Computed values

- Ba$_{4}$AgAuO$_{6}$ in Cmcm, 600 K: r2SCAN a-axis lattice thermal conductivity of a single 100 nm grain 1.4 W/m·K, b-axis κ$_{ph}$ within one 100 nm crystallite 1.2 W/m·K, lattice thermal conductivity κ$_{L}$ of an individual 100 nm crystallite along the c axis 1.1 W/m·K
- Mn3TiS6 in R3, at 300 K: r2SCAN (remark: metallic, and in good metals electrons carry most of the heat; the lattice part leaves out scattering by electrons, so may be too high) a-axis lattice thermal conductivity of a single 100 nm grain 2.1 W/m·K, b-axis κ$_{ph}$ within one 100 nm crystallite 2.1 W/m·K, lattice thermal conductivity κ$_{L}$ of an individual 100 nm crystallite along the c axis 2.7 W/m·K
- Zn$_{5}$Te$_{4}$S in Imm2, 300 K: r²SCAN+rVV10 a-axis lattice thermal conductivity of a single 100 nm grain 4.7 W/m·K, b-axis κ$_{ph}$ within one 100 nm crystallite 3.1 W/m·K, lattice thermal conductivity κ$_{L}$ of an individual 100 nm crystallite along the c axis 3.6 W/m·K
- LiNbO3-type MgTiO3 in R3c, at 300 K: r2SCAN a-axis lattice thermal conductivity of a single 100 nm grain 8.6 W/m·K, b-axis κ$_{ph}$ within one 100 nm crystallite 8.6 W/m·K, lattice thermal conductivity κ$_{L}$ of an individual 100 nm crystallite along the c axis 8.2 W/m·K
- Mg$_{4}$MnO$_{5}$ in C2/m, 300 K: r²SCAN+U a-axis lattice thermal conductivity of a single 100 nm grain 9.5 W/m·K, b-axis κ$_{ph}$ within one 100 nm crystallite 13 W/m·K, lattice thermal conductivity κ$_{L}$ of an individual 100 nm crystallite along the c axis 8.1 W/m·K
- InS (indium(II) sulfide) in P6$_{3}$/mmc, 300 K: r²SCAN+rVV10 a-axis lattice thermal conductivity of a single 100 nm grain 7.8 W/m·K, b-axis κ$_{ph}$ within one 100 nm crystallite 7.8 W/m·K, lattice thermal conductivity κ$_{L}$ of an individual 100 nm crystallite along the c axis 1.0 W/m·K
- KSmHP3O10 in P-1, at 600 K: r2SCAN a-axis lattice thermal conductivity of a single 100 nm grain 0.97 W/m·K, b-axis κ$_{ph}$ within one 100 nm crystallite 0.85 W/m·K, lattice thermal conductivity κ$_{L}$ of an individual 100 nm crystallite along the c axis 1.0 W/m·K
- CaGeSe$_{2}$ in Pmn2$_{1}$, 300 K: r²SCAN+rVV10 a-axis lattice thermal conductivity of a single 100 nm grain 2.0 W/m·K, b-axis κ$_{ph}$ within one 100 nm crystallite 0.72 W/m·K, lattice thermal conductivity κ$_{L}$ of an individual 100 nm crystallite along the c axis 1.7 W/m·K
- LiVCl4 in P-1, at 300 K: r²SCAN+U+rVV10 a-axis lattice thermal conductivity of a single 100 nm grain 5.3 W/m·K, b-axis κ$_{ph}$ within one 100 nm crystallite 2.2 W/m·K, lattice thermal conductivity κ$_{L}$ of an individual 100 nm crystallite along the c axis 1.2 W/m·K
- Ho3CuSiS7 in P63, at 300 K: r2SCAN a-axis lattice thermal conductivity of a single 100 nm grain 1.2 W/m·K, b-axis κ$_{ph}$ within one 100 nm crystallite 1.2 W/m·K, lattice thermal conductivity κ$_{L}$ of an individual 100 nm crystallite along the c axis 1.7 W/m·K
- orthorhombic SiP2 in Pbam, at 600 K: r²SCAN+rVV10 a-axis lattice thermal conductivity of a single 100 nm grain 3.6 W/m·K, b-axis κ$_{ph}$ within one 100 nm crystallite 0.70 W/m·K, lattice thermal conductivity κ$_{L}$ of an individual 100 nm crystallite along the c axis 24 W/m·K
- Sr$_{3}$CuIrO$_{6}$ in C2/c, 600 K: r2SCAN a-axis lattice thermal conductivity of a single 100 nm grain 2.4 W/m·K, b-axis κ$_{ph}$ within one 100 nm crystallite 1.7 W/m·K, lattice thermal conductivity κ$_{L}$ of an individual 100 nm crystallite along the c axis 2.4 W/m·K
- RbNdO$_{2}$ in R$\bar{3}$m, 300 K: r2SCAN a-axis lattice thermal conductivity of a single 100 nm grain 5.5 W/m·K, b-axis κ$_{ph}$ within one 100 nm crystallite 5.5 W/m·K, lattice thermal conductivity κ$_{L}$ of an individual 100 nm crystallite along the c axis 2.2 W/m·K
- BiPtSbO6 in P-31c, at 600 K: r2SCAN a-axis lattice thermal conductivity of a single 100 nm grain 3.4 W/m·K, b-axis κ$_{ph}$ within one 100 nm crystallite 3.4 W/m·K, lattice thermal conductivity κ$_{L}$ of an individual 100 nm crystallite along the c axis 2.6 W/m·K
- SbBO$_{3}$ in P2$_{1}$/c, 600 K: r²SCAN+rVV10 a-axis lattice thermal conductivity of a single 100 nm grain 1.4 W/m·K, b-axis κ$_{ph}$ within one 100 nm crystallite 0.98 W/m·K, lattice thermal conductivity κ$_{L}$ of an individual 100 nm crystallite along the c axis 1.2 W/m·K
- BaSnOTe in Pnma, 300 K: r²SCAN+rVV10 a-axis lattice thermal conductivity of a single 100 nm grain 0.65 W/m·K, b-axis κ$_{ph}$ within one 100 nm crystallite 1.1 W/m·K, lattice thermal conductivity κ$_{L}$ of an individual 100 nm crystallite along the c axis 0.85 W/m·K
- FeSnSbO$_{6}$ in P4$_{2}$nm, 600 K: r²SCAN+U a-axis lattice thermal conductivity of a single 100 nm grain 7.2 W/m·K, b-axis κ$_{ph}$ within one 100 nm crystallite 7.2 W/m·K, lattice thermal conductivity κ$_{L}$ of an individual 100 nm crystallite along the c axis 7.6 W/m·K
- Ca3YRhO6 in R-3c, at 300 K: r2SCAN a-axis lattice thermal conductivity of a single 100 nm grain 2.3 W/m·K, b-axis κ$_{ph}$ within one 100 nm crystallite 2.3 W/m·K, lattice thermal conductivity κ$_{L}$ of an individual 100 nm crystallite along the c axis 4.4 W/m·K
- PdPtF$_{6}$ in P2$_{1}$/c, 300 K: r2SCAN a-axis lattice thermal conductivity of a single 100 nm grain 5.2 W/m·K, b-axis κ$_{ph}$ within one 100 nm crystallite 5.9 W/m·K, lattice thermal conductivity κ$_{L}$ of an individual 100 nm crystallite along the c axis 5.0 W/m·K
- weberite-type Ag$_{2}$NiCrF$_{7}$ in Imma, 300 K: r²SCAN+U a-axis lattice thermal conductivity of a single 100 nm grain 1.2 W/m·K, b-axis κ$_{ph}$ within one 100 nm crystallite 1.3 W/m·K, lattice thermal conductivity κ$_{L}$ of an individual 100 nm crystallite along the c axis 1.1 W/m·K
- NaSmSe$_{2}$ in R$\bar{3}$m, 300 K: r²SCAN+rVV10 a-axis lattice thermal conductivity of a single 100 nm grain 3.7 W/m·K, b-axis κ$_{ph}$ within one 100 nm crystallite 3.7 W/m·K, lattice thermal conductivity κ$_{L}$ of an individual 100 nm crystallite along the c axis 1.2 W/m·K
- monoclinic strontium metaniobate, 600 K: r2SCAN a-axis lattice thermal conductivity of a single 100 nm grain 2.8 W/m·K, b-axis κ$_{ph}$ within one 100 nm crystallite 1.9 W/m·K, lattice thermal conductivity κ$_{L}$ of an individual 100 nm crystallite along the c axis 1.9 W/m·K
- InSiTe in R$\bar{3}$m, 300 K: r²SCAN+rVV10 a-axis lattice thermal conductivity of a single 100 nm grain 11 W/m·K, b-axis κ$_{ph}$ within one 100 nm crystallite 11 W/m·K, lattice thermal conductivity κ$_{L}$ of an individual 100 nm crystallite along the c axis 1.1 W/m·K
- Cu$_{3}$Mo$_{2}$O$_{8}$(OH)$_{2}$ in P$\bar{1}$, 300 K: r2SCAN a-axis lattice thermal conductivity of a single 100 nm grain 1.9 W/m·K, b-axis κ$_{ph}$ within one 100 nm crystallite 1.9 W/m·K, lattice thermal conductivity κ$_{L}$ of an individual 100 nm crystallite along the c axis 2.4 W/m·K
- triclinic La$_{2}$W$_{2}$O$_{9}$, 300 K: r2SCAN a-axis lattice thermal conductivity of a single 100 nm grain 1.7 W/m·K, b-axis κ$_{ph}$ within one 100 nm crystallite 1.4 W/m·K, lattice thermal conductivity κ$_{L}$ of an individual 100 nm crystallite along the c axis 1.6 W/m·K
- SrAl$_{2}$As$_{2}$O$_{7}$ in R32, 600 K: r2SCAN a-axis lattice thermal conductivity of a single 100 nm grain 2.2 W/m·K, b-axis κ$_{ph}$ within one 100 nm crystallite 2.2 W/m·K, lattice thermal conductivity κ$_{L}$ of an individual 100 nm crystallite along the c axis 1.6 W/m·K
- orthorhombic CZGeS, 600 K: r2SCAN a-axis lattice thermal conductivity of a single 100 nm grain 2.3 W/m·K, b-axis κ$_{ph}$ within one 100 nm crystallite 1.9 W/m·K, lattice thermal conductivity κ$_{L}$ of an individual 100 nm crystallite along the c axis 2.3 W/m·K
- Ag$_{2}$ScGaS$_{4}$ in I$\bar{4}$, 300 K: r2SCAN a-axis lattice thermal conductivity of a single 100 nm grain 0.57 W/m·K, b-axis κ$_{ph}$ within one 100 nm crystallite 0.57 W/m·K, lattice thermal conductivity κ$_{L}$ of an individual 100 nm crystallite along the c axis 0.50 W/m·K
- K$_{2}$Li$_{14}$Zr$_{3}$O$_{14}$ in Immm, 300 K: r2SCAN a-axis lattice thermal conductivity of a single 100 nm grain 2.2 W/m·K, b-axis κ$_{ph}$ within one 100 nm crystallite 2.3 W/m·K, lattice thermal conductivity κ$_{L}$ of an individual 100 nm crystallite along the c axis 1.8 W/m·K
- BaMgSi in Pnma, 600 K: r2SCAN a-axis lattice thermal conductivity of a single 100 nm grain 0.95 W/m·K, b-axis κ$_{ph}$ within one 100 nm crystallite 1.2 W/m·K, lattice thermal conductivity κ$_{L}$ of an individual 100 nm crystallite along the c axis 0.74 W/m·K
- Ca$_{2}$(BO$_{3}$)Cl in P2$_{1}$/c, 600 K: r2SCAN a-axis lattice thermal conductivity of a single 100 nm grain 1.9 W/m·K, b-axis κ$_{ph}$ within one 100 nm crystallite 2.0 W/m·K, lattice thermal conductivity κ$_{L}$ of an individual 100 nm crystallite along the c axis 1.6 W/m·K
- Ni$_{3}$PdO$_{6}$ in R3, 300 K: r²SCAN+U a-axis lattice thermal conductivity of a single 100 nm grain 11 W/m·K, b-axis κ$_{ph}$ within one 100 nm crystallite 11 W/m·K, lattice thermal conductivity κ$_{L}$ of an individual 100 nm crystallite along the c axis 9.8 W/m·K